Density, by material and method

NiAsS (P213): calculated: r²SCAN 6.02 g/cm³; GGA-PBE 5.93 g/cm³; GGA-PBEsol 6.229 g/cm³ | lab: 5.9 g/cm³ (gersdorffite, average for mineral)
PoO2 (Fm-3m): calculated: r²SCAN 9.87 g/cm³; PBE0 10.03 g/cm³; B3LYP 9.69 g/cm³ | lab: 8.9 g/cm³ (cubic, 298 K); 8.96 g/cm³
Sb2S3 (Pnma): calculated: HSE06+D3 4.91 g/cm³; PBE+D3(BJ) 4.819 g/cm³ | lab: 4.64 g/cm³ (288 to 298 K); 4.6 g/cm³ (orthorhombic); 4.63 g/cm³ (stibnite, calculated from X-ray cell); 4.562 g/cm³ (orthorhombic, 298 K)
Os2Ge3 (Pbcn): calculated: r²SCAN+rVV10 13 g/cm³; r²SCAN 12.9 g/cm³ | lab: 12.82 g/cm³ (orthorhombic Ru2Ge3 type, X-ray density)
Th2(BO4)(PO4) (P21/c): calculated: r²SCAN 7.73 g/cm³ | lab: 7.82 g/cm³ (monoclinic, single crystal, calculated from X-ray cell)
SrHBr (P4/nmm): calculated: r²SCAN+rVV10 4.37 g/cm³; GGA-PBEsol 4.468 g/cm³; r²SCAN 4.28 g/cm³ | lab: 4.24 g/cm³ (PbFCl type); 4.22 g/cm³ (PbClF type, 298 K)
Cr2GaC (P63/mmc): calculated: r²SCAN 6.5 g/cm³ | lab: 6.81 g/cm³ (theoretical density from lattice parameters)
Tl2CdGeSe4 (I-42m): calculated: r²SCAN 6.77 g/cm³; HSE 6.678 g/cm³; HSEsol 7.12 g/cm³ | lab: 6.995 g/cm³ (tetragonal, calculated from X-ray cell)
paralstonite BaCa(CO3)2: calculated: PBE0 3.66 g/cm³; HSE 3.66 g/cm³; r²SCAN 3.7 g/cm³ | lab: 3.62 g/cm³ (paralstonite, X-ray density, X-ray cell); 3.6 g/cm³ (paralstonite); 3.75 g/cm³ (paralstonite)
α-HgS: calculated: HSE06+D3 8.38 g/cm³; GGA-PBEsol 8.42 g/cm³; r²SCAN+rVV10 8.11 g/cm³ | lab: 8.187 g/cm³ (α (cinnabar))
fluorite SrF2: calculated: DFT-LDA 4.576 g/cm³ | lab: 4.25 g/cm³ (fluorite, directly measured, not X-ray density)
Ta (Im-3m): calculated: GGA-PBEsol 17 g/cm³; DFT-LDA 17.37 g/cm³; GGA-PBE 16.43 g/cm³ | lab: 16.65 g/cm³ (initial density of shock-compression samples); 16.6 g/cm³ (cubic); 16.67 g/cm³ (bcc, 298 K); 16654 kg/m³, or 16.654 g/cm³ (bcc, 293 K)